[r2SCAN on HSE06 geometries] beta-gallium(III) oxide, complex formed by C on the O site and Si on the Ga site (CO–SiGa), charge 0, spin 1/2, on the Ga site with 4 O at a mean 1.84 Å and the O site with 3 Ga at a mean 1.87 Å, about C1 symmetry, nucleus: Ga with 1 C at 1.94 Å and 5 O at 1.98 to 2.20 Å, 1.94 Å from the atom with the most spin: ⁶⁹Ga quadrupolar coupling constant CQ = -51.1 MHz, atomic spin population (Voronoi partitioning) = -0.001 electrons
[r2SCAN on HSE06 geometries] GaN (gallium(III) nitride), Mn on the Ga site (MnGa), charge +1, spin 3/2, about Cs symmetry, nucleus: Ga with 4 N at 1.93 to 2.01 Å, 3.21 Å from the atom with the most spin: ⁶⁹Ga quadrupolar coupling constant CQ = 18.1 MHz, atomic spin population (Voronoi partitioning) = 0.009 electrons